Calculated properties

1. C8H28F6N2O4V2 in P-1: LDA highest spin moment of any atom 0.960 μB
2. V2CrRu9 in P4/mmm: GGA-PBEsol (remark: without LO-TO splitting) highest Γ-point phonon frequency 226 1/cm
3. Pd12TiZr3 in P-3m1: GGA-PBEsol DOS within ~0.4 eV of EF 0.269 states/eV per atom
4. Ga7Ti in Fm-3m, (001)-plane biaxial strain: -1%: GGA-PBEsol atomic volume 16.4 Å³/atom
5. AgPd2RhMg4 in R-3m, with the lattice vectors of Mg4RhNi2Ag: r²SCAN DOS within ~0.2 eV of EF 0.403 states/eV per atom
6. Mg2HfZrRh2Ga2 in P-4m2, P-4m2 order with 33% unlike pairs: r²SCAN (remark: doubtful) total energy minus that of the P-4m2 configuration in which 100% of pairs are unlike 24.87 meV per atom
7. Rh4FeSi2 in R-3m: BLYP magnetization M 0.58 μB per atom
8. FeRh in I41/amd: GGA-PBEsol formation energy from the elements 0.02 eV atom⁻¹
9. V3HfS5Te3 in P3m1: LDA DOS within ~0.4 eV of EF 0.702 states/eV per atom, spin polarization around the Fermi energy -13.53 %, highest spin moment of any atom 0.740 μB
10. ZnMnS2 in P3m1, treated as non-magnetic: GGA-PBEsol atomic volume 16.9 Å³/atom
11. InYCl6 in C2/c: v2-sregTM effective mass of electrons 0.93 m₀
12. Zn2SSe in Cm, under uniaxial strain of +0.5% in the [100] direction: HSE06@PBE computed Eg (direct) 2.690 eV